compound, symmetry, case, theory, calculated smallest direct gap [eV], expt.
RbCdSbBr3Cl3, P1, "+1.6% [100] uniaxial strain, lateral dimensions fixed", hybrid DFT (HSE06), 3.982, -
chalcopyrite copper aluminum disulfide, I-42d, P = 4 GPa, hybrid DFT (HSE06), 3.055, "CuAlS2 (chalcopyrite, I-42d) at ambient pressure: band gap = 3.49 eV (300 K, direct, electroreflectance)"
MoSTe, R3m, -1% isotropic strain within the (0001) plane, HSE06+D3(BJ), 2.000, -
ZnHfN2, I-42d, -, hybrid DFT (HSE06), 3.689, -